{"formula": "PrAuSb₂", "sg": "P4/nmm", "xc": "r²SCAN+rVV10", "G [GPa]": 33.6, "modulus of elasticity in tension [GPa]": 88.0, "Poisson coefficient": 0.31, "mass density [g/cm³]": 9.49, "modulus of hydrostatic compression [GPa]": 76.8, "universal anisotropy factor AU": 0.29}
{"formula": "Mg₃Pd₂Ga₄", "sg": "C2/m", "xc": "r²SCAN", "G [GPa]": 37.8, "modulus of elasticity in tension [GPa]": 99.2, "Poisson coefficient": 0.31, "mass density [g/cm³]": 6.17, "modulus of hydrostatic compression [GPa]": 88.3, "universal anisotropy factor AU": 1.8}
{"formula": "BaIr4S8", "sg": "C2/m", "xc": "r²SCAN", "G [GPa]": 63.2, "modulus of elasticity in tension [GPa]": 161, "Poisson coefficient": 0.27, "mass density [g/cm³]": 8.03, "modulus of hydrostatic compression [GPa]": 117, "universal anisotropy factor AU": 0.29}
{"formula": "Ba₂PdSn₂", "sg": "C2/m", "xc": "r²SCAN", "G [GPa]": 13.8, "modulus of elasticity in tension [GPa]": 36.7, "Poisson coefficient": 0.33, "mass density [g/cm³]": 6.22, "modulus of hydrostatic compression [GPa]": 36.3, "universal anisotropy factor AU": 1.0}
{"formula": "YFeO₄", "sg": "I4₁/amd", "xc": "r²SCAN+U", "G [GPa]": 43.8, "modulus of elasticity in tension [GPa]": 118, "Poisson coefficient": 0.34, "mass density [g/cm³]": 4.38, "modulus of hydrostatic compression [GPa]": 120, "universal anisotropy factor AU": 3.3}
{"formula": "YSc₂Ni₃", "sg": "P4/mmm", "xc": "r²SCAN", "G [GPa]": 43.1, "modulus of elasticity in tension [GPa]": 114, "Poisson coefficient": 0.32, "mass density [g/cm³]": 5.88, "modulus of hydrostatic compression [GPa]": 106, "universal anisotropy factor AU": 0.03}
{"formula": "PdTiTe4", "sg": "P2/m", "xc": "r²SCAN+rVV10", "G [GPa]": 13.0, "modulus of elasticity in tension [GPa]": 34.9, "Poisson coefficient": 0.34, "mass density [g/cm³]": 6.89, "modulus of hydrostatic compression [GPa]": 33.4, "universal anisotropy factor AU": 3.6}
{"formula": "Ti₄Ir₂In₅", "sg": "P2/m", "xc": "r²SCAN", "G [GPa]": 63.4, "modulus of elasticity in tension [GPa]": 160, "Poisson coefficient": 0.27, "mass density [g/cm³]": 9.21, "modulus of hydrostatic compression [GPa]": 113, "universal anisotropy factor AU": 0.35}
{"formula": "VCrP2", "sg": "P-3m1", "xc": "r²SCAN", "G [GPa]": 103, "modulus of elasticity in tension [GPa]": 240, "Poisson coefficient": 0.16, "mass density [g/cm³]": 4.84, "modulus of hydrostatic compression [GPa]": 114, "universal anisotropy factor AU": 0.89}
{"formula": "Cs2PSe5", "sg": "P-1", "xc": "r²SCAN+rVV10", "G [GPa]": 7.0, "modulus of elasticity in tension [GPa]": 18.1, "Poisson coefficient": 0.28, "mass density [g/cm³]": 4.15, "modulus of hydrostatic compression [GPa]": 13.8, "universal anisotropy factor AU": 1.1}
{"formula": "SrCrF₆", "sg": "R-3", "xc": "r²SCAN+U", "G [GPa]": 8.5, "modulus of elasticity in tension [GPa]": 20.9, "Poisson coefficient": 0.24, "mass density [g/cm³]": 3.53, "modulus of hydrostatic compression [GPa]": 12.3, "universal anisotropy factor AU": 47}
{"formula": "Ca4NiZn3", "sg": "Pmm2", "xc": "r²SCAN", "G [GPa]": 16.9, "modulus of elasticity in tension [GPa]": 43.9, "Poisson coefficient": 0.30, "mass density [g/cm³]": 3.45, "modulus of hydrostatic compression [GPa]": 36.3, "universal anisotropy factor AU": 0.80}
{"formula": "YPdIn5", "sg": "P4/mmm", "xc": "r²SCAN", "G [GPa]": 28.5, "modulus of elasticity in tension [GPa]": 75.3, "Poisson coefficient": 0.32, "mass density [g/cm³]": 7.82, "modulus of hydrostatic compression [GPa]": 70.6, "universal anisotropy factor AU": 0.26}
{"formula": "ScTiRu₂", "sg": "P4/mmm", "xc": "r²SCAN", "G [GPa]": 86.4, "modulus of elasticity in tension [GPa]": 225, "Poisson coefficient": 0.30, "mass density [g/cm³]": 8.00, "modulus of hydrostatic compression [GPa]": 187, "universal anisotropy factor AU": 0.46}
{"formula": "ScCoRhSi₂", "sg": "I-4m2", "xc": "r²SCAN", "G [GPa]": 92.1, "modulus of elasticity in tension [GPa]": 235, "Poisson coefficient": 0.27, "mass density [g/cm³]": 6.04, "modulus of hydrostatic compression [GPa]": 173, "universal anisotropy factor AU": 0.19}
{"formula": "CaCoGe₂O₆", "sg": "C2/c", "xc": "r²SCAN+U", "G [GPa]": 51.2, "modulus of elasticity in tension [GPa]": 133, "Poisson coefficient": 0.30, "mass density [g/cm³]": 4.72, "modulus of hydrostatic compression [GPa]": 105, "universal anisotropy factor AU": 0.41}